| compound | symmetry | system | method | remark | result |
|---|---|---|---|---|---|
| Li$_2$CaMgCl$_6$ | R3 | scandium-for-calcium substitution, sublattice concentration 1/4 | PBEsol | - | total spin moment per cell 1 μB; maximum atom-resolved spin moment 0.669 μB |
| CaV$_2$O$_5$ | Pmmn | chromium-for-vanadium substitution, sublattice concentration 1/8 | PBEsol | not the ground state | total spin moment per cell 9 μB; maximum atom-resolved spin moment 1.905 μB |
| CaAl$_2$O$_4$ | P2$_1$/m | tin-for-aluminum substitution (site 1 of 2), sublattice concentration 1/8 | PBEsol | - | total spin moment per cell 0.969 μB; maximum atom-resolved spin moment 0.162 μB |
| MgMnBi$_2$S$_4$Br$_2$ | C2/m | neutral bromine vacancy defect, 30-atom supercell | PBEsol | not the ground state; doubtful: the moment doesn't fit the electron count, so bands are partly filled on this k-mesh | total spin moment per cell 14.53 μB; maximum atom-resolved spin moment 4.185 μB |
| ordered In$_{0.5}$Al$_{0.5}$P$_{0.25}$Sb$_{0.75}$ | Pm | neutral antimony vacancy defect (site 1 of 3), 32-atom supercell | HSE06 | doubtful | total spin moment per cell 0.000 μB; maximum atom-resolved spin moment 0.000 μB |
| YBiO$_3$ | C2/c | lead-for-bismuth substitution, sublattice concentration 1/8 | r²SCAN | - | total spin moment per cell 1 μB; maximum atom-resolved spin moment 0.231 μB |
| Ca$_3$RuO$_6$ | R$\bar{3}$ | sulfur-for-oxygen substitution (site 2 of 2), sublattice concentration 1/24 | MS-PBEl | - | total spin moment per cell 8 μB; maximum atom-resolved spin moment 1.617 μB |
| Zn2SiO4-V | Imma | Bi substituting for Si, 1 in 4 | PBEsol | doubtful | total spin moment per cell 0.108 μB; maximum atom-resolved spin moment 0.026 μB |
| ordered Cd$_{0.125}$Zn$_{0.875}$O | Pmm2 | neutral zinc vacancy defect (site 4 of 4), 32-atom supercell | r²SCAN+D3(BJ)-ATM | doubtful: the moment doesn't fit the electron count, so bands are partly filled on this k-mesh | total spin moment per cell 1.839 μB; maximum atom-resolved spin moment 0.361 μB |
| Sc$_2$Co$_{12}$P$_7$ | P$\bar{6}$ | neutral cobalt antisite on the scandium site (12-fold site), 42-atom supercell | r²SCAN | - | total spin moment per cell 13.48 μB; maximum atom-resolved spin moment 1.853 μB |
| Sr$_2$Bi$_2$O$_5$ | P2$_1$/c | neutral bismuth vacancy defect, 36-atom supercell | Hartree-Fock | - | total spin moment per cell 1 μB; maximum atom-resolved spin moment 0.948 μB |
| Hf3V2Se10 | P-1 | Bi substituting for Se (site 4 of 5), 1 in 20 | HSE06 | - | total spin moment per cell 7.188 μB; maximum atom-resolved spin moment 1.866 μB |
| pyrite-type PbO$_2$ | - | zinc-for-lead substitution, 12.5% Zn-doped | optB88-vdW+U | - | total spin moment per cell 2.074 μB; maximum atom-resolved spin moment 0.222 μB |
| HfVO$_4$ | C2/m | scandium-for-vanadium substitution, sublattice concentration 1/6 | PBEsol | - | total spin moment per cell 4 μB; maximum atom-resolved spin moment 0.662 μB |
| ScIn6AlN8 | C2/m | neutral In vacancy (site 2 of 3), 32-atom cell | r²SCAN | - | total spin moment per cell 3 μB; maximum atom-resolved spin moment 0.436 μB |
| K2BC3N3 | Fdd2 | Ge substituting for N (5-fold site), 1 in 12 | mTASK | - | total spin moment per cell 1 μB; maximum atom-resolved spin moment 0.360 μB |
| PtAuCu$_6$ | P4/mmm | iron-for-platinum substitution, sublattice concentration 1/4 | r²SCAN | - | total spin moment per cell 2.8 μB; maximum atom-resolved spin moment 3.037 μB |
| Rb$_2$KTlI$_4$ | P2/m | neutral iodine vacancy defect (next to 1 K, 3 Rb and 2 Tl), 32-atom supercell | r²SCAN | - | total spin moment per cell 1 μB; maximum atom-resolved spin moment 0.163 μB |
| ordered CuAlS$_{0.5}$Te$_{1.5}$ | C2 | chlorine-for-sulfur substitution, sublattice concentration 1/4 | r²SCAN | doubtful: the moment doesn't fit the electron count, so bands are partly filled on this k-mesh | total spin moment per cell 0.778 μB; maximum atom-resolved spin moment 0.113 μB |
| ordered Sc$_{0.25}$Ga$_{0.5}$Al$_{0.25}$N | P$\bar{4}$m2 | neutral scandium vacancy defect, 32-atom supercell | r²SCAN | - | total spin moment per cell 0.999 μB; maximum atom-resolved spin moment 0.191 μB |
| Al2CO | P-4m2 | N substituting for C, 1 in 8 | r²SCAN+D3(BJ)-ATM | doubtful | total spin moment per cell 0.333 μB; maximum atom-resolved spin moment 0.004 μB |
| ringwoodite (Mg$_2$SiO$_4$) | - | carbon-for-oxygen substitution, sublattice concentration 1/32 | PBEsol | - | total spin moment per cell 2 μB; maximum atom-resolved spin moment 0.973 μB |
| CdGa5Al5O16 | Cm | Zn substituting for Ga (site 3 of 4), 1 in 5 | r²SCAN+D3(BJ) | - | total spin moment per cell 1 μB; maximum atom-resolved spin moment 0.214 μB |
| ordered Hf$_{0.75}$Zr$_{0.25}$O$_2$ | Pm | neutral zirconium vacancy defect, 48-atom supercell | r²SCAN+D3(BJ) | - | total spin moment per cell 4 μB; maximum atom-resolved spin moment 0.815 μB |
| NiRe$_2$O$_8$ | P$\bar{3}$m1 | neutral nickel antisite on the rhenium site, 33-atom supercell | LDA+U | - | total spin moment per cell 7 μB; maximum atom-resolved spin moment 1.715 μB |
| MgSc2Mn | P4/mmm | neutral Sc-on-Mg antisite, 32-atom cell | PBEsol | doubtful | total spin moment per cell 6.865 μB |
| K$_3$Ir$_2$O$_6$ | R$\bar{3}$ | neutral iridium vacancy defect (site 2 of 3), 44-atom supercell | PBEsol | - | total spin moment per cell 3 μB |
| NaCeSe2 | R-3m | neutral Ce vacancy, 28-atom cell | PBEsol | - | total spin moment per cell 3 μB; maximum atom-resolved spin moment 0.533 μB |
| B3 AlAs | - | iron-for-aluminum substitution, sublattice concentration 1/27 | r²SCAN+rVV10 | - | total spin moment per cell 5 μB; maximum atom-resolved spin moment 3.560 μB |
| Ni$_3$Se$_4$O$_{10}$Cl$_2$ | C2/m | gallium-for-selenium substitution, sublattice concentration 1/8 | r²SCAN | not the ground state | total spin moment per cell 11 μB; maximum atom-resolved spin moment 1.661 μB |
| B-V2O5 | C2/c | Pt substituting for V, 25% Pt | r²SCAN+D3(BJ)-ATM | - | total spin moment per cell 1 μB; maximum atom-resolved spin moment 0.356 μB |
| 1T-PtS$_2$ | - | cobalt-for-platinum substitution, 16.7% Co-doped | r²SCAN+rVV10 | doubtful | total spin moment per cell 0.126 μB; maximum atom-resolved spin moment 0.012 μB |